Computed values

a single Au adatom at a close-packed step of Au(100) was studied in transition-state theory on PBEsol with r²SCAN+rVV10's prefactor (remark: the same calculation in r2SCAN+rVV10 missed its lab check on barriers), where its hop frequency per pathway on the terrace at 25 °C equals 2.5 s⁻¹, its hop frequency per pathway on the terrace at 100 °C equals 620 s⁻¹, its hop frequency per pathway on the terrace at 250 °C equals 340000 s⁻¹ and its hop frequency per pathway on the terrace at 400 °C equals 1.1e+07 s⁻¹.